Q: What does SCAN give for HfNb2Te6 [P-31m] (remark: doubtful: it includes the strain energy of another functional's geometry)?
A: The alloy formation enthalpy from the P-3m1 parent compounds HfTe2 and NbTe2 is 29.9 meV/atom.